Within ωB97M-V//r2SCAN+rVV10, the reaction OMe* + MoOCl4 → MoOCl4(OMe)* (bound by one of its O in the place of that OMe) on SiO2(101) (α-cristobalite, OCH3 coverage 4.9 nm⁻²) (A = 1.63 nm² per cell) (remark: r2SCAN+rVV10 missed its lab check on barriers; an unconfirmed saddle) is found to have an activation energy from the adsorbed state of 1.50 eV and an apparent activation energy relative to the separated reactants of 0.69 eV.
Within transition-state theory on optB88-vdW//r2SCAN+rVV10, HfCl4 adsorbed on a full inhibitor layer of aniline (bound by aniline → C6H6N* + H*; 1.7 per nm²), less one molecule per cell, on clean RuO2(110) surface (A = 1.18 nm² per cell) (remark: not checked against measurements; its electronic state is in doubt; r2SCAN+rVV10's magnetism here may be an artefact; with estimated vibrations) is found to have an Arrhenius activation energy of molecular desorption at 250 °C of 3.34 eV, a base-10 logarithm of the rate constant for desorption of the intact molecule in s⁻¹ at 150 °C of -21.5, a base-10 logarithm of the rate constant for desorption of the intact molecule in s⁻¹ at 250 °C of -13.9 and a base-10 logarithm of the rate constant for desorption of the intact molecule in s⁻¹ at 350 °C of -8.7.
Within transition-state theory on r2SCAN+rVV10, the reaction [C4H11O3Si]* + Mo(CO)6 → [C4H11O3Si]Mo(CO)5* + CO at a full inhibitor layer of butyltrihydroxysilane (bound by Si(nBu)(OH)3 → SiC4H11O3* + ½ H2; 5.6 per nm²), less one molecule per cell, on clean TiN(100) surface (surface cell area 1.78 nm², p = 10 Pa) (remark: not checked against measurements; a higher saddle may lie on the way; a structure isn't fully relaxed; from a constrained structure, not a true saddle; its electronic state is in doubt; the separated products may be too high; with estimated vibrations) is found to have a log10 of the net rate per site in s⁻¹ at 150 °C, for this reaction in the absence of competing ones of -28.2, a log10 of the net rate per site in s⁻¹ at 250 °C, for this reaction in the absence of competing ones of -23.2 and a log10 of the net rate per site in s⁻¹ at 350 °C, for this reaction in the absence of competing ones of -19.7.
Within transition-state theory on r2SCAN+rVV10, the reaction [C4H9S]* + Ru(C6H6)(chd) → [C4H9S]Ru(C6H6)* + chd (Ru(C6H6)(chd) = (benzene)(1,3-cyclohexadiene)ruthenium) at a full inhibitor layer of butanethiol (bound by BuSH → C4H9S* + ½ H2; 6.1 per nm²), less one molecule per cell, on clean copper (111) surface (surface cell area 1.48 nm², p = 10 Pa) (remark: not checked against measurements; from a constrained structure, not a true saddle; its electronic state is in doubt; the final products' energy is unknown; with estimated vibrations) is found to have a log10 of the net rate per site in s⁻¹ at 150 °C, for this reaction in the absence of competing ones of -43.8, a log10 of the net rate per site in s⁻¹ at 250 °C, for this reaction in the absence of competing ones of -35.6 and a log10 of the net rate per site in s⁻¹ at 350 °C, for this reaction in the absence of competing ones of -29.9.
Within r2SCAN+rVV10, an inhibitor layer of bis(dimethylamino)dimethylsilane (bound by SiMe2(NMe2)2 + H* → SiC4H12N* + C2H7N) on amorphous MoO3, OH coverage 4.1 nm⁻² (native MoOx model) (A = 1.46 nm² per cell) (remark: this method missed its lab check on layers' densities and losses; one patch of a glass that a learned potential made; this layer may not form) is found to have a ΔE_rxn per added molecule, 0 → 0.7 nm⁻² of -1.38 eV.
H2 adsorbed on amorphous WO3 with 4.1 OH per nm² (a model of tungsten's native oxide), carrying the product of O-H* + MoCp2H2 → O-MoH2(C5H5)* + CpH (1.46 nm² cell) was studied in transition-state theory on HSE06-D3(BJ)//r2SCAN+rVV10 (remark: not checked against measurements; one patch of a glass that a learned potential made), where its base-10 logarithm of the rate constant for desorption of the intact molecule in s⁻¹ at 150 °C equals 12.9, its base-10 logarithm of the rate constant for desorption of the intact molecule in s⁻¹ at 250 °C equals 13.0, its base-10 logarithm of the rate constant for desorption of the intact molecule in s⁻¹ at 350 °C equals 13.1 and its base-10 logarithm of the rate constant for desorption of the intact molecule in s⁻¹ at 450 °C equals 13.1.
Within r2SCAN+rVV10, H2 adsorbed on Si(100)-(2×1), with one H on each dimer atom, carrying the product of Mo(MeCp)(CO)2(NO) → Mo(MeCp)(CO)(NO)* + CO (A = 1.18 nm² per cell) is found to have a minimum H(molecule)–O(surface) distance of 2.70 angstrom.
The reaction O-H* + Mo(MeCp)(CO)2(NO) → O-Mo(CO)2(NO)* + MeCpH (Mo(MeCp)(CO)2(NO) = dicarbonyl(methylcyclopentadienyl)(nitrosyl)molybdenum) on amorphous Ta2O5 with 4.7 OH per nm² (1.27 nm² cell) was studied in rev-vdW-DF2//r2SCAN+rVV10 (remark: r2SCAN+rVV10 missed its lab check on barriers; one patch of a glass that a learned potential made; the slab has a lower form), where its activation energy from the adsorbed state equals 1.23 eV and its apparent activation energy relative to the separated reactants equals 0.13 eV.
(1,3-cyclohexadiene)(methylcyclopentadienyl)iridium adsorbed on bare Ru(0001) (1.01 nm² cell, gas at 10 Pa) was studied in transition-state theory on rev-vdW-DF2//r2SCAN+rVV10 (remark: this method missed its lab check on desorption; crowded by its periodic images; the adsorbed molecule has a nearly broken bond), where its log10 of the fractional coverage of physisorbed or chemisorbed intact molecules in equilibrium with the gas at 250 °C, not counting reactions equals 0.0.
The reaction N-H* + Y(MeCp)3 → N-Y(MeCp)2* + MeCpH (Y(MeCp)3 = tris(methylcyclopentadienyl)yttrium) on amorphous Si3N4 with 4.3 NH2 and 4.3 NH per nm² (1.16 nm² cell, gas at 10 Pa) was studied in transition-state theory on r2SCAN+rVV10 (remark: this method missed its lab check on sticking probabilities; its edge-sharing tetrahedra may be unusually reactive; one patch of a glass that a learned potential made; the reference surface relaxed to a lower form; the slab has a lower form), where its Ea(from adsorbed state, 250 °C) in the Arrhenius rate law equals 1.08 eV, its log₁₀ of the Arrhenius prefactor for the surface reaction starting from the adsorbed state, in s⁻¹, at 250 °C equals 13.1, its common logarithm of the forward reaction rate coefficient (per second, from the adsorbed state) at 250 °C equals 2.7, its lg(k_rev/s⁻¹), T = 250 °C equals 8.0 and its log10 of the fraction of impinging molecules that react at 250 °C equals -3.8.
The reaction Si(OH)(OtBu)3 → Si(OH)(OtBu)2* + OtBu* (Si(OH)(OtBu)3 = tris(tert-butoxy)(hydroxy)silane) at a full inhibitor layer of butanethiol (bound by BuSH → C4H9S* + ½ H2; 6.1 per nm²), less one molecule per cell, on bare W(110) (1.48 nm² cell) was studied in optB88-vdW//r2SCAN+rVV10 (remark: not checked against measurements; a surface atom is drawn up, over an unknown barrier; from a constrained structure, not a true saddle; the reference layer relaxed to a lower form), where its apparent activation energy relative to the separated reactants equals 6.16 eV, its activation energy from the adsorbed state equals 7.17 eV and its change in transition-state energy on inhibition, inhibited minus uninhibited, most favourable site on each surface equals 7.71 eV.
The reaction MoOCl3* + H2 → MoHOCl2* + HCl on amorphous TiO2 with 4.1 OH nm⁻² after the reaction O-H* + MoOCl4 → O-MoOCl3* + HCl (surface cell area 1.46 nm², p = 10 Pa) was studied in transition-state theory on r2SCAN+rVV10 (remark: not checked against measurements; an unconfirmed saddle; one patch of a glass that a learned potential made; with estimated vibrations), where its log10 of the net rate per site in s⁻¹ at 150 °C, for this reaction in the absence of competing ones equals -6.7, its log10 of the net rate per site in s⁻¹ at 250 °C, for this reaction in the absence of competing ones equals -4.3, its log10 of the net rate per site in s⁻¹ at 350 °C, for this reaction in the absence of competing ones equals -2.8 and its log10 of the net rate per site in s⁻¹ at 450 °C, for this reaction in the absence of competing ones equals -1.7.